First-principles data

[HSE06 on r2SCAN geometries] glassy Ga2O3, O atom (bonded to 3 Ga at 1.83 to 1.91 Å), quenched structure 7, no defects (remark: such values missed their lab check; a learned potential made the glass): ¹⁷O quadrupolar coupling constant C_Q = 5.21 MHz
[binary-encounter-Bethe (BEB) theory on G0W0 levels//ωB97X-D3(BJ)] gaseous AlCl2(hfac), name: dichloro(hexafluoroacetylacetonato)aluminium (remark: this method missed its lab check): total electron-impact ionization cross section at the peak = 25.6 Å²